Relaxed structures from a DFT study of the ligand transfer F* + Ga(NMe2)3 → NMe2* + GaF(NMe2)2, which hands NMe2 to a top Al atom (originally bonded to 4 F and 2 O) on amorphous AlOF

They can include metastable forms and reference structures, such as a clean host or a free molecule. Learned potentials proposed many of the starting structures, and made any amorphous part.

A slab (Al36C6F36GaH18N3O36), relaxed in r2SCAN+rVV10 with the first 50 atoms held:
136
Lattice="11.8 0 0 0 11.8 0 0 0 27.5" pbc="T T F"
F 10.697 7.894 6
F 9.956 0.698 6.312
F 0.081 10.541 6.388
F 7.578 2.884 6.626
F 10.168 3.12 6.922
Al 11.182 9.065 7.038
F 0.736 4.896 7.112
F 4.406 11.67 7.09
F 0.494 1.266 7.216
F 5.581 4.692 7.21
Al 8.903 1.732 7.39
Al 10.992 11.716 7.613
F 3.149 5.864 7.743
O 7.801 0.434 7.751
O 10.007 10.14 7.834
Al 11.315 3.894 7.93
F 7.989 8.231 7.868
F 2.638 10.022 7.952
Al 6.657 3.512 8.078
O 0.449 8.503 8.326
O 5.63 2.116 8.474
Al 1.987 4.706 8.517
Al 3.735 11.307 8.586
O 10.121 1.186 8.706
Al 4.669 5.369 8.722
Al 6.506 0.613 8.793
F 8.25 3.054 8.789
O 0.904 3.211 8.783
F 10.396 4.955 8.819
Al 1.187 1.349 8.881
O 0.516 11.398 8.9
O 2.969 1.115 9.017
O 3.532 3.892 8.958
O 5.281 7.063 9.12
Al 8.951 9.459 9.069
Al 6.886 7.761 9.151
Al 1.305 9.852 9.228
F 1.041 6.029 9.378
O 5.343 11.234 9.398
Al 4.187 2.355 9.492
O 6.14 4.533 9.494
Al 11.675 7.544 9.806
O 9.956 8.141 9.762
O 7.263 9.385 9.835
O 7.86 6.577 10.014
F 2.766 10.49 10.148
Al 9.255 0.782 10.188
F 3.42 5.972 10.242
F 9.342 10.8 10.253
O 7.462 0.971 10.381
F 0.77 1.428 10.609
O 0.718 8.897 10.717
Al 6.013 10.324 10.843
Al 6.965 5.287 10.921
Al 4.496 7.21 10.942
O 4.936 2.056 11.074
Al 9.244 7.079 11.065
O 5.019 8.899 11.093
O 10.967 6.408 11.18
Al 6.697 2.133 11.489
F 2.321 3.424 11.463
O 10.038 1.236 11.621
O 7.517 3.679 11.633
F 11.706 3.507 11.729
O 5.587 6.04 11.806
O 4.718 11.18 11.98
O 3.153 7.857 12.092
F 2.6 1.104 12.208
Al 1.039 2.151 12.155
Al 3.743 9.641 12.209
F 7.332 10.395 12.15
Al 11.545 5.18 12.253
O 8.273 5.937 12.337
O 9.024 8.282 12.351
Al 0.546 9.433 12.378
Al 4.535 1.058 12.596
O 2.066 10.289 12.796
O 10.824 10.27 12.796
Al 10.532 0.266 12.931
O 1.331 5.464 12.917
Al 2.757 4.177 13.011
O 6.326 1.362 13.056
Al 8.342 4.314 13.129
Al 8.927 9.905 13.11
O 0.402 0.85 13.244
F 4.028 2.953 13.314
F 10.228 4.67 13.273
Al 2.363 6.897 13.312
F 0.785 7.973 13.346
O 3.673 5.582 13.476
Al 8.114 7.371 13.635
F 1.563 3.039 13.705
Al 5.426 5.906 13.674
O 8.956 11.66 13.731
F 4.601 9.358 13.802
Al 1.919 11.761 13.787
F 6.684 4.645 13.903
F 8.595 2.848 13.955
O 6.315 7.417 13.953
F 3.628 0.491 14.143
Al 7.426 0.637 14.248
O 8.034 9.07 14.429
Al 6.239 9.151 14.562
F 6.386 10.98 14.584
F 8.83 6.351 14.799
F 2.811 7.54 14.919
F 1.521 11.284 15.334
H 4.499 3.663 15.604
F 7.379 1.254 15.786
H 3.132 4.788 15.809
N 5.065 5.704 15.757
H 3.742 10.228 15.942
C 4.161 4.574 16.103
H 7.111 6.139 16.173
H 6.667 4.447 16.334
Ga 4.217 7.342 16.339
N 5.403 8.93 16.29
C 6.326 5.469 16.512
C 4.54 10.091 16.669
H 5.141 11.001 16.704
H 1.862 8.86 17.028
H 7.162 8.023 17.089
H 4.165 4.389 17.18
C 6.429 8.781 17.358
H 1.056 7.374 17.548
H 6.953 9.732 17.484
H 6.179 5.587 17.592
H 4.1 9.91 17.652
N 3.168 7.413 17.841
C 1.875 8.072 17.782
H 5.959 8.518 18.312
H 2.491 5.571 18.692
H 1.644 8.535 18.75
H 4.208 5.945 18.933
C 3.212 6.388 18.861
H 2.981 6.824 19.842

A slab (Al36C2F35H6NO36), relaxed in r2SCAN+rVV10 with the first 50 atoms held:
116
Lattice="11.8 0 0 0 11.8 0 0 0 27.5" pbc="T T F"
F 10.697 7.894 6
F 9.956 0.698 6.312
F 0.081 10.541 6.388
F 7.578 2.884 6.626
F 10.168 3.12 6.922
Al 11.182 9.065 7.038
F 0.736 4.896 7.112
F 4.406 11.67 7.09
F 0.494 1.266 7.216
F 5.581 4.692 7.21
Al 8.903 1.732 7.39
Al 10.992 11.716 7.613
F 3.149 5.864 7.743
O 7.801 0.434 7.751
O 10.007 10.14 7.834
Al 11.315 3.894 7.93
F 7.989 8.231 7.868
F 2.638 10.022 7.952
Al 6.657 3.512 8.078
O 0.449 8.503 8.326
O 5.63 2.116 8.474
Al 1.987 4.706 8.517
Al 3.735 11.307 8.586
O 10.121 1.186 8.706
Al 4.669 5.369 8.722
Al 6.506 0.613 8.793
F 8.25 3.054 8.789
O 0.904 3.211 8.783
F 10.396 4.955 8.819
Al 1.187 1.349 8.881
O 0.516 11.398 8.9
O 2.969 1.115 9.017
O 3.532 3.892 8.958
O 5.281 7.063 9.12
Al 8.951 9.459 9.069
Al 6.886 7.761 9.151
Al 1.305 9.852 9.228
F 1.041 6.029 9.378
O 5.343 11.234 9.398
Al 4.187 2.355 9.492
O 6.14 4.533 9.494
Al 11.675 7.544 9.806
O 9.956 8.141 9.762
O 7.263 9.385 9.835
O 7.86 6.577 10.014
F 2.766 10.49 10.148
Al 9.255 0.782 10.188
F 3.42 5.972 10.242
F 9.342 10.8 10.253
O 7.462 0.971 10.381
F 0.823 1.401 10.611
O 0.752 8.886 10.707
Al 5.932 10.292 10.815
Al 7.009 5.254 10.909
Al 4.441 7.232 10.881
O 4.885 8.915 11.002
O 4.964 2.037 11.079
O 10.999 6.384 11.15
Al 9.269 7.055 11.073
Al 6.72 2.141 11.528
F 2.471 3.406 11.509
O 10.057 1.218 11.614
F 0.064 3.476 11.633
O 7.491 3.703 11.732
O 5.586 6.086 11.673
O 4.726 11.151 12.003
Al 1.16 2.129 12.147
F 2.671 1.071 12.176
Al 11.645 5.132 12.168
O 3.224 7.787 12.231
O 8.259 5.955 12.314
Al 3.754 9.604 12.289
O 9.195 8.209 12.45
Al 0.645 9.365 12.383
F 6.962 9.905 12.386
Al 4.551 1.042 12.615
O 2.115 10.246 12.844
Al 10.599 0.246 12.891
O 1.421 5.399 12.897
O 10.978 10.242 12.881
F 10.261 4.527 13.038
O 6.374 1.281 13.063
Al 2.852 4.14 13.1
O 0.458 0.834 13.206
F 0.706 7.872 13.243
Al 8.359 4.417 13.329
Al 9.28 9.746 13.342
F 4.101 2.881 13.371
Al 5.439 6.017 13.409
Al 2.368 6.842 13.461
O 8.999 11.534 13.649
F 1.632 2.991 13.72
O 3.773 5.536 13.66
Al 8.186 7.248 13.695
Al 1.92 11.715 13.849
F 6.497 4.727 13.909
O 6.359 7.447 13.893
F 4.69 9.367 13.872
F 8.534 2.834 13.99
Al 6.463 9.274 14.035
F 3.615 0.445 14.159
Al 7.526 0.625 14.252
H 10.745 6.486 14.371
O 8.19 8.953 14.512
F 6.513 10.935 14.666
N 8.76 5.827 14.852
F 2.432 7.384 15.032
C 10.179 6.075 15.212
F 1.403 11.284 15.357
H 10.677 5.162 15.55
F 7.634 1.169 15.803
H 6.985 5.467 15.979
H 10.241 6.814 16.017
C 8.048 5.622 16.135
H 8.443 4.738 16.644
H 8.18 6.486 16.794

A molecule (C4FGaH12N2), relaxed in r2SCAN+rVV10:
20
C4FGaH12N2
F -2.472 -0.401 -0.527
Ga -0.77 -0.126 -0.172
N 0.147 -1.651 0.05
C 1.564 -1.759 0.307
C -0.539 -2.927 0.056
H 2.051 -0.786 0.254
H 2.049 -2.412 -0.432
H 1.766 -2.183 1.3
H -0.44 -3.429 1.028
H -0.122 -3.6 -0.706
H -1.599 -2.792 -0.152
N -0.342 1.615 -0.135
C 0.957 2.164 0.176
C -1.346 2.625 -0.403
H 1.349 2.761 -0.66
H 1.679 1.377 0.39
H 0.911 2.823 1.054
H -1.479 3.289 0.462
H -2.305 2.161 -0.628
H -1.057 3.251 -1.259

A slab (Al36C6F36GaH18N3O36), relaxed in r2SCAN+rVV10 with the first 50 atoms held:
136
Lattice="11.8 0 0 0 11.8 0 0 0 27.5" pbc="T T F"
F 10.697 7.894 6
F 9.956 0.698 6.312
F 0.081 10.541 6.388
F 7.578 2.884 6.626
F 10.168 3.12 6.922
Al 11.182 9.065 7.038
F 0.736 4.896 7.112
F 4.406 11.67 7.09
F 0.494 1.266 7.216
F 5.581 4.692 7.21
Al 8.903 1.732 7.39
Al 10.992 11.716 7.613
F 3.149 5.864 7.743
O 7.801 0.434 7.751
O 10.007 10.14 7.834
Al 11.315 3.894 7.93
F 7.989 8.231 7.868
F 2.638 10.022 7.952
Al 6.657 3.512 8.078
O 0.449 8.503 8.326
O 5.63 2.116 8.474
Al 1.987 4.706 8.517
Al 3.735 11.307 8.586
O 10.121 1.186 8.706
Al 4.669 5.369 8.722
Al 6.506 0.613 8.793
F 8.25 3.054 8.789
O 0.904 3.211 8.783
F 10.396 4.955 8.819
Al 1.187 1.349 8.881
O 0.516 11.398 8.9
O 2.969 1.115 9.017
O 3.532 3.892 8.958
O 5.281 7.063 9.12
Al 8.951 9.459 9.069
Al 6.886 7.761 9.151
Al 1.305 9.852 9.228
F 1.041 6.029 9.378
O 5.343 11.234 9.398
Al 4.187 2.355 9.492
O 6.14 4.533 9.494
Al 11.675 7.544 9.806
O 9.956 8.141 9.762
O 7.263 9.385 9.835
O 7.86 6.577 10.014
F 2.766 10.49 10.148
Al 9.255 0.782 10.188
F 3.42 5.972 10.242
F 9.342 10.8 10.253
O 7.462 0.971 10.381
F 0.77 1.427 10.609
O 0.718 8.897 10.717
Al 6.013 10.324 10.843
Al 6.966 5.287 10.92
Al 4.496 7.209 10.945
O 4.935 2.056 11.075
Al 9.244 7.078 11.065
O 5.021 8.898 11.099
O 10.966 6.406 11.182
Al 6.696 2.134 11.488
F 2.32 3.423 11.46
O 10.039 1.237 11.62
O 7.516 3.679 11.632
F 11.706 3.506 11.729
O 5.591 6.041 11.805
O 4.718 11.179 11.983
O 3.151 7.859 12.093
F 7.334 10.398 12.149
F 2.601 1.104 12.208
Al 1.039 2.15 12.154
Al 3.743 9.641 12.213
Al 11.542 5.179 12.256
O 8.278 5.935 12.338
O 9.024 8.284 12.348
Al 0.547 9.433 12.378
Al 4.534 1.059 12.597
O 2.066 10.29 12.799
O 10.824 10.27 12.794
Al 10.534 0.265 12.928
O 1.327 5.462 12.922
Al 2.758 4.174 13.008
O 6.326 1.364 13.055
Al 8.342 4.31 13.128
Al 8.927 9.906 13.107
O 0.402 0.85 13.242
F 4.028 2.951 13.319
F 10.225 4.662 13.276
Al 2.363 6.894 13.311
F 0.784 7.972 13.345
O 3.673 5.581 13.456
Al 8.115 7.372 13.632
F 1.563 3.037 13.704
Al 5.425 5.908 13.675
O 8.959 11.661 13.729
F 4.591 9.359 13.816
Al 1.92 11.763 13.791
F 8.589 2.837 13.95
F 6.694 4.65 13.908
O 6.315 7.424 13.942
F 3.63 0.489 14.144
Al 7.431 0.642 14.243
O 8.034 9.075 14.427
Al 6.238 9.153 14.552
F 6.386 10.98 14.574
F 8.834 6.366 14.804
F 2.805 7.518 14.923
F 1.52 11.302 15.34
H 4.599 3.659 15.741
H 3.176 4.723 15.701
N 5.06 5.729 15.723
F 7.38 1.24 15.79
H 3.712 10.175 15.996
C 4.177 4.597 16.111
H 7.085 6.219 16.178
N 5.432 8.943 16.312
H 6.673 4.524 16.38
Ga 4.229 7.367 16.351
C 6.306 5.544 16.516
H 5.14 11.034 16.598
C 4.565 10.111 16.67
H 1.693 6.092 16.758
H 7.268 8.114 17.018
H 4.084 4.537 17.199
C 6.541 8.87 17.306
H 7.051 9.837 17.334
H 6.12 5.691 17.588
H 1.056 7.494 17.616
C 1.799 6.685 17.666
H 4.194 10.006 17.691
N 3.152 7.188 17.82
H 6.171 8.651 18.31
H 1.534 6.041 18.515
C 3.295 7.936 19.049
H 2.652 8.83 19.085
H 4.325 8.257 19.205
H 3.02 7.306 19.906
